Calculated properties

clean Cu(111), ordered monolayer of the thiol C11H24S (R-SH → RS* + ½ H2, R = undecyl), grafting density 5.21 molecules/nm², 2 per simulation cell | rev-vdW-DF2 (remark: this kind of calculation missed its lab check; without the metal adatoms that real thiolates bind; such tilts were far too large) | mean tilt angle θ of the tails relative to the surface normal 32.5 degrees
α-aluminum oxide (#167), interstitial N atom (N(i)), charge +3, atom: O with 1 N at 1.43 Å and 2 Al at 1.94 to 1.97 Å, 1.4 Å from the defect | r2SCAN ΔSCF (remark: such values missed their lab check; metastable, as the same atoms form a lower defect) | binding-energy shift of the O 1s photoemission peak from its position in the defect-free material 4.00 eV | initial-state contribution to the O 1s core-level shift relative to the perfect crystal 4.52 eV | screening contribution to the O 1s binding-energy shift with respect to the pristine crystal -0.52 eV
surface dissociation step SiH2CH3* + * → SiHCH3* + H* on Ni/Si-terminated NiSi(111) | r2SCAN+rVV10//rev-vdW-DF2 (remark: not checked against measurements) | reaction energy at infinite separation of the adsorbed species -0.58 eV
VC (Fm-3m), interstitial H, most stable site, H next to 1 C | r²SCAN (remark: run without spin, though r2SCAN would give the crystal moments; rough, from a coarse k-mesh) | relaxation volume 3.4 Å^3
C (Fd-3m), B on C's site next to O on C's site, charge +1, atom: B with 3 C at 1.55 Å and 1 O at 1.69 Å, part of the defect | r2SCAN ΔSCF (remark: such values missed their lab check, which had only other elements) | ΔEB(B 1s) relative to B_C (q = -1) 3.87 eV | initial-state component of the B 1s XPS chemical shift, referenced to boron substituting for carbon in the -1 charge state 3.68 eV | final-state contribution to the B 1s core-level shift relative to B on the C site in charge state -1 0.19 eV
cleavage of the Ge–Ge bond in Ge(GeH3)3-GeH3 (Ge cluster model) by F⁻ in aqueous solution, direct mechanism with no adduct intermediate, 3 additional explicit waters, etchant concentration 1 mol/L | r2SCAN-D4/SMD//B3LYP-D4 (remark: this method missed its lab check; in ωB97M-V/SMD it lies below a neighboring minimum, so is no barrier from that side) | free energy of activation for step 1 (Ge-Ge bond rupture with Ge-F bond formation) relative to the separate reactants at 25 °C 149.8 kJ/mol
gaseous HCHO⁺, doublet, cation of: formaldehyde | ωB97X-D3(BJ) | E_ZPE 0.660 eV
dimerized Si(100) (2×1) with a monolayer of F, one on each dimer atom, surface Si atom (bonded to 2 Si, and to O of the adsorbate; 1.4 Å below the adsorbate-free surface's top heavy atom) beside intact adsorbed MoO2Cl2, 0.85 nm⁻² coverage | r2SCAN+rVV10 (remark: a bond of the surface opens) | shortest Si-Si bond distance 2.34 Å | d_max(Si–Si) 2.35 Å | Si(surface)-O(adsorbate) bond distance 1.68 Å
fcc Cu(111) / L10 TiAl(101) junction, stack given from the bottom upwards, 18:7 matched surface cells, coherency strain up to 1%, azimuthal misorientation 19° between successive crystals' close-packed rows | r²SCAN (remark: this method missed its lab check; an idealized interface) | Wa for TiAl over Cu 2.80 J/m^2
gaseous SnH3(vinyl), name: trihydrido(vinyl)tin | ωB97M-V//ωB97X-D3(BJ) (remark: not checked against measurements; the ion is at best metastable) | electron affinity (adiabatic) -0.51 eV | VDE (anion) 0.86 eV
a-SiO2 with an OH site density of 4.1 sites/nm², MoO2Cl2 adsorbed on a full inhibitor layer of 1,3-dimethylimidazol-2-ylidene (bound by IMe + H* → C5H9N2*; 0.7 per nm²), A = 1.45 nm² per cell | transition-state theory on r2SCAN+rVV10 (remark: not checked against measurements; one patch of a glass that a learned potential made; the slab has a lower form; with estimated vibrations) | Arrhenius E_des for intact molecular desorption at 400 °C 1.49 eV | log10 of the desorption prefactor of the molecularly adsorbed species in s⁻¹ at 400 °C 17.6 | log10 of the first-order rate constant for molecular desorption in s⁻¹ at 250 °C 3.2 | log10 of the first-order rate constant for molecular desorption in s⁻¹ at 400 °C 6.4 | log10 of the first-order rate constant for molecular desorption in s⁻¹ at 550 °C 8.4
amorphous In-Ga-Zn oxide (In:Ga:Zn = 2:1:2), O atom (bonded to 1 In and 2 Ga; 2.70 Å from the defect) at interstitial H (charge -1; as H on metal; nearest metals Ga at 1.6 Å, Ga at 2.1 Å, Zn at 2.9 Å, Ga at 3.2 Å and Ga at 3.2 Å) | LAK on r2SCAN geometries (remark: such values missed their lab check; a learned potential made the glass; usually not the lowest form at this charge) | ¹⁷O quadrupole coupling constant (C_Q) 5.44 MHz
amorphous oxide of Ga and Zn in the atomic ratio 1:2, H atom (neighbours Ga at 1.69 Å (which has 3 O), Zn at 1.75 Å (3 O); nearest O at 2.65 and 2.75 Å) at an O vacancy holding one H (charge 0; as H on metal; the missing O was bonded to 1 Ga and 2 Zn; nearest metals Ga at 1.8 Å, Zn at 1.9 Å, Zn at 2.1 Å, Zn at 3.0 Å and Ga at 3.4 Å) | r²SCAN (remark: not checked against measurements; a learned potential made the glass; this form is never the stable one in HSE06) | isotropic hyperfine constant A_iso of ¹H -0.5 MHz | smallest-magnitude principal value of the ¹H hyperfine tensor -1.1 MHz | ¹H hyperfine coupling tensor principal component (intermediate in magnitude) 1.1 MHz | ¹H hyperfine interaction along the principal axis of strongest coupling -1.6 MHz
Ge-doped GaAs (F-43m, 6.25% of As sites substituted, 1.4×10²¹ cm⁻³), periodic neutral impurities, r2SCAN lattice of the undoped host, spin-orbit coupling neglected | r²SCAN (remark: not checked against measurements) | dopant scattering strength for holes 0.29 eV from the band edge at scattering vector 0.78 Å⁻¹, as rms matrix element times cell volume 100 eV Å³
an O vacancy in amorphous In-Ga-Zn oxide (In:Ga:Zn = 3:1:2), mean over samples | HISS + transition-state theory with r2SCAN prefactors (remark: a learned potential made the glass; not checked against measurements) | log₁₀(D / cm² s⁻¹) in charge state +2 at 100 °C -22.4 | log₁₀(D / cm² s⁻¹) in charge state +2 at 200 °C -17.8 | log₁₀(D / cm² s⁻¹) in charge state +2 at 300 °C -14.8 | log₁₀(D / cm² s⁻¹) in charge state +2 at 400 °C -12.8
Mo6TlSe8 (#148) | r²SCAN | a_hex 9.715 Å | c (hexagonal axes) 12.246 Å